Computed values

LaxY1−xScO3 (x = 0.5)/La0.5Y0.5Al0.75Lu0.25O3 heterostructure (substrate: SrTiO3(001)); a dielectric-dependent hybrid + spin-orbit coupling; computed bandgap of the first layer 6.366 eV; computed bandgap of the second layer 6.860 eV
In0.25Al0.625Ga0.125N/GaN on GaN(0001); HSE06 + spin-orbit coupling; computed bandgap of the first layer 3.343 eV; computed bandgap of the second layer 3.223 eV
In0.25Al0.6875Ga0.0625N/In0.1875Al0.5Ga0.3125N heterostructure (substrate: GaN(10−10)); HSE06 + spin-orbit coupling; computed bandgap of the first layer 3.551 eV; computed bandgap of the second layer 3.407 eV
Ge/Si0.71875Ge0.1875Sn0.09375 heterostructure (substrate: Ge(001)); HSE06 + spin-orbit coupling; computed bandgap of the first layer 0.716 eV